First-principles data

Task: estimate the HSE06 result for a selenium substitutional on oxygen in monoclinic IGZO (space group P2/m, no. 10) (Ga and Zn ordered in rows, charge +3, spin 1/2, on the O site with 1 Ga and 3 In at a mean 2.15 Å, about C1 symmetry, nucleus: In with 6 O at 2.14 to 2.22 Å, 4.19 Å from the atom with the most spin) (remark: this charge is never the stable one; the isotropic part lacks core polarization).
Answer: smallest-magnitude principal value of the ¹¹⁵In hyperfine tensor 31.7 MHz, A(¹¹⁵In) principal value (second largest in magnitude) 32.1 MHz and largest-magnitude principal value of the ¹¹⁵In hyperfine tensor 55.5 MHz

Q: What does rev-vdW-DF2//r2SCAN+rVV10 give for the etch step (*O)3Si(OH) + H2O(g) + NH3(g) → (*O)2Si(OH)2 + *OH + NH3(g) (H2O breaking the Si-O back bond, with NH3 as the proton's relay) on (101)-oriented α-cristobalite SiO2 with 4.9 single surface silanol groups per square nanometer (computational cell spanning 1.63 nm² in the surface plane) (remark: r2SCAN+rVV10 missed its lab check on barriers; a better way to the gas may need less)?
A: The overall reaction barrier, taken as the greatest climb from any state to a later one on the energy profile including desorption is 1.52 eV.